Simulation summary

Q: What does HISS give for an O vacancy with added 2 H near the interface of amorphous HfO2 on amorphous InGa3Zn2O8 (5.8 Å into the amorphous HfO2 from interface 1) (remark: one site in one model; a lower structure may be missing; not checked against measurements)?
A: The total binding energy with respect to 2 isolated H atoms (positive = stable), with the charge state held at +2 is 4.84 eV and the binding energy of 2 H relative to free atoms (positive = bound), with the Fermi level at the conduction band minimum of amorphous InGa3Zn2O8 is 4.84 eV.

Q: What does HISS give for V_O–2H complex near the interface of a-HfO2 on a-InGaZn4O7 (a-HfO2 side of interface 1, d = 1.0 Å) (remark: one site in one model; not checked against measurements)?
A: The total binding energy with respect to 2 isolated H atoms (positive = stable), with the charge state held at +1 is 4.21 eV and the total binding energy with respect to 2 isolated H atoms (positive = stable), with the charge state held at 0 is 5.76 eV.

Task: estimate the HISS result for an O vacancy with added 2 H near the interface of amorphous Al2O3 on amorphous InGaZn4O7 (6.4 Å into the amorphous InGaZn4O7 from interface 1) (remark: one site in one model; not checked against measurements).
Answer: total binding energy with respect to 2 isolated H atoms (positive = stable), with the charge state held at +1 5.08 eV, total binding energy with respect to 2 isolated H atoms (positive = stable), with the charge state held at 0 5.03 eV and binding energy of 2 H relative to free atoms (positive = bound), with the Fermi level at the conduction band minimum of amorphous InGaZn4O7 5.03 eV

Q: What does HISS give for an O vacancy with added 2 H near the interface of amorphous Al2O3 on amorphous InGaZnO4 (1.2 Å into the amorphous Al2O3 from interface 1) (remark: one site in one model; includes a wider rearrangement of the stack; a lower structure may be missing; the passivant doesn't stay bonded at the defect; its depth differs with its charge; not checked against measurements)?
A: The total binding energy with respect to 2 isolated H atoms (positive = stable), with the charge state held at +2 is 4.59 eV and the binding energy of 2 H relative to free atoms (positive = bound), with the Fermi level at the conduction band minimum of amorphous InGaZnO4 is 4.59 eV.

Q: What does HISS give for an O vacancy with added 2 H near the interface of amorphous SiO2 on amorphous InGaZnO4 (6.4 Å into the amorphous InGaZnO4 from interface 1) (remark: one site in one model; a nearby site is lower; a lower state of another sort isn't counted; a lower structure may be missing; the passivant doesn't stay bonded at the defect; not checked against measurements)?
A: The total binding energy with respect to 2 isolated H atoms (positive = stable), with the charge state held at +2 is 5.65 eV.

Task: estimate the r2SCAN meta-GGA result for an O vacancy decorated with 2 H atoms close to the a-Al2O3/bixbyite-In2O3(001) interface (2.4 Å away from interface 1, within the bixbyite In2O3) (remark: one site in one model; not checked against measurements).
Answer: total binding energy with respect to 2 isolated H atoms (positive = stable), with the charge state held at +2 5.37 eV, total binding energy with respect to 2 isolated H atoms (positive = stable), with the charge state held at 0 4.19 eV and binding energy (positive if bound) relative to 2 free H atoms (Fermi level at the CBM of bixbyite In2O3) 5.37 eV

Q: What does r2SCAN meta-GGA give for an N vacancy with added 2 H near the interface of Si3N4 on Si(001) (0.1 Å into the Si from interface 1) (remark: one site in one model; not checked against measurements)?
A: The total binding energy with respect to 2 isolated H atoms (positive = stable), with the charge state held at +1 is 6.35 eV, the total binding energy with respect to 2 isolated H atoms (positive = stable), with the charge state held at 0 is 6.23 eV, the total binding energy with respect to 2 isolated H atoms (positive = stable), with the charge state held at -1 is 5.81 eV, the binding energy (positive if bound) relative to 2 free H atoms (Fermi level at the VBM of Si) is 6.35 eV, the binding energy (positive if bound) relative to 2 free H atoms (Fermi level at mid-gap of Si) is 6.23 eV and the binding energy (positive if bound) relative to 2 free H atoms (Fermi level at the CBM of Si) is 6.02 eV.

Task: estimate the r2SCAN meta-GGA result for an O vacancy with added 2 H near the interface of amorphous HfO2 on amorphous InGaZnO4 (0.0 Å into the amorphous HfO2 from interface 1) (remark: one site in one model; includes a wider rearrangement of the stack; a lower structure may be missing; the passivant doesn't stay bonded at the defect; not checked against measurements).
Answer: total binding energy with respect to 2 isolated H atoms (positive = stable), with the charge state held at +2 4.43 eV

Task: estimate the HSE06 hybrid DFT result for V_O–2H complex near the interface of a-Al2O3 on a-InGa3Zn2O8 (a-InGa3Zn2O8 side of interface 1, d = 1.1 Å) (remark: one site in one model; not checked against measurements).
Answer: total binding energy with respect to 2 isolated H atoms (positive = stable), with the charge state held at 0 5.03 eV